Calculated properties

Task: estimate the PBEsol result for the (11-20) facet of Pb3CdTe4 [R-3m, rhombohedral] (11.2 Å film).
Answer: mean nearest-neighbor separation 2.974 Å, vertical distance between the film's topmost and bottommost nuclei 9.203 Å and closest atom–atom distance 2.769 Å

Task: estimate the PBEsol result for the (110) surface of zinc-blende GaSb [F-43m] (4.3 Å film).
Answer: electron affinity 3.93 eV
When it is measured, the electron affinity is 4.06 eV (single crystal, (110) face, photoelectric threshold minus gap).

Task: estimate the PBEsol result for Mg3ZnO4 [C2/m].
Answer: mean atomic volume 9.4 Å³ per atom

Q: What does PBE give for kieserite-type MgH2SeO5?
A: The ΔEf is -1.32 eV atom⁻¹.
When MgH2SeO5 (phase not stated) is measured, the formation enthalpy is -1294.4 kJ/mol, or -1.4906 eV/atom (298 K).